DD-PBE0 on HSE06 geometries gives the H(i)–O(i) complex in 4H-carborundum in P63mc (4H polytype, charge 0, spin 1/2, about C1 symmetry, nucleus: C with 4 Si at 1.83 to 1.87 Å, 1.83 Å from the atom with the most spin) (remark: this charge is never the stable one) a carbon-13 contact hyperfine coupling of 33.6 MHz, a dipolar ¹³C hyperfine coupling constant T (A∥ = a_iso + 2T) of 0.59 MHz and a spin-up minus spin-down electron count in the atom's Voronoi cell of 0.026 electrons.